Computed values

We ran DFT (r2SCAN) on a thin (101̄0)-oriented layer of TaCrGe (thickness t ≈ 12 Å (ordered-cell indices), W substitution at the outermost Ta sites) (remark: doubtful) and found that its work function φ is 4.60 eV.
We ran WC on the (11-20) surface of HfZrO (P3m1) (6.5 Å film) (remark: doubtful: it includes the strain energy of another functional's geometry) and found that its surface energy σ is 2.24 J m⁻².